{"compound": "amorphous Al2O3 bearing 7.2 OH groups per square nanometer", "system": "F atom (bonded to Hf, and to Al of the surface) of intact adsorbed HfF4, adsorbed at an areal density of 0.90/nm²", "method": "HSE06 ΔSCF on r²SCAN+rVV10 geometries", "remark": "its lab check passed, but had no case like this; one small patch, and a learned potential made the glass; the surface is metastable, as it has a lower form; a bond of the surface opens", "F 1s core-level binding energy (CLBE, from the surface's pre-adsorption vacuum level, aligned to one measured peak) [eV]": 690.19}